{"formula": "YRh2PtB", "sg": "P4/mmm", "xc": "DFT-PBEsol", "remark": "without LO-TO splitting", "highest zone-center phonon [cm⁻¹]": 590}